First-principles data

HSE06 on r2SCAN geometries gives a Ga atom (bonded to 4 O at 1.83 to 1.87 Å) in amorphous InGaZnO₄ (pristine structure from quench run 1) (remark: such values missed their lab check; a learned potential made the glass) a quadrupole coupling C_Q of ⁷¹Ga of -7.5 MHz.